DFT results

formula, space group, method, result
LaFeGa4, Pmma, r²SCAN, states at the Fermi level per eV per atom of its element (La 5d) 0.31; states at the Fermi level per eV per atom of its element (La 4f) 0.096; states at the Fermi level per eV per atom of its element (Fe 3d) 1.07; states at the Fermi level per eV per atom of its element (Ga 4s) 0.024; states at the Fermi level per eV per atom of its element (Ga 4p) 0.16
Sc4Te5Se, "C2/m, #12", r2SCAN+rVV10, elastic constant (C46) -3.9 GPa